Computed values

MoN [P6_3/mmc], +0.8% uniaxial strain along [0001] by LDA → density of states within about 0.2 eV of the Fermi level 0.384 states/eV per atom
Al3CuNiCo [Amm2], +1.5% shear strain between [100] and [001] by r²SCAN → density of states within about 0.2 eV of the Fermi level 0.404 states/eV per atom, energy relative to the unstrained cell 1.086 meV/atom, shear stress 1.959 GPa
V6SbN2 [P312] by LDA → density of states within about 0.2 eV of the Fermi level 0.837 states/eV per atom
InTlSSe [P4/mmm], +3.6% biaxial strain in the (100) plane by PBEsol → density of states within about 0.2 eV of the Fermi level 0.540 states/eV per atom, mean Fermi velocity 6.857 10⁵ m/s
YAu [Pm-3m], on the lattice of YCu by LDA → density of states within about 0.2 eV of the Fermi level 0.634 states/eV per atom, mean Fermi velocity 6.271 10⁵ m/s
CrMoNb3N5 [P3m1], at 9 GPa by PBEsol → density of states within about 0.2 eV of the Fermi level 0.431 states/eV per atom
InAgTe2 [R3m], +1.6% biaxial strain in the (11-20) plane by vdW-DF-cx → density of states within about 0.2 eV of the Fermi level 0.196 states/eV per atom, mean Fermi velocity 3.460 10⁵ m/s, energy relative to the unstrained cell 2.479 meV/atom, mean in-plane stress, positive in tension 0.715 GPa
FeSi-type MnSi by LDA (VWN) → density of states within about 0.2 eV of the Fermi level 0.834 states/eV per atom, spin polarisation near the Fermi level -23.89 %, largest spin moment on one atom 0.818 μB; vs lab value: ordered moment 0.4 μB (B20, for Mn, approximate, low-temperature helical phase)
Ni2Co3Mn3 [P4mm] by PBEsol (remark: doubtful) → density of states within about 0.2 eV of the Fermi level 1.259 states/eV per atom, spin polarisation near the Fermi level -8.98 %, largest spin moment on one atom 2.090 μB
TaTiGeSi3 [C2] by LDA → density of states within about 0.2 eV of the Fermi level 0.276 states/eV per atom
FeRuBi2O6 [R3], -1.2% biaxial strain in the (0001) plane by WC → density of states within about 0.2 eV of the Fermi level 0.611 states/eV per atom, spin polarisation near the Fermi level 39.28 %, largest spin moment on one atom 3.654 μB
Sn2MoSe6 [R-3] by LDA → density of states within about 0.2 eV of the Fermi level 0.456 states/eV per atom